DFT results

Calculations on HfCp2Me2 adsorbed on Si(100)-(2×1), with one Cl on each dimer atom (0.85 intact molecules per nm²) with r2SCAN+rVV10 (remark: at best metastable, as a reacted form is lower in r2SCAN+rVV10) yield a shortest non-bonded adsorbate Hf to surface Cl distance of 4.22 Å and a maximum change in Hf–C bond length upon adsorption of 0.024 Å.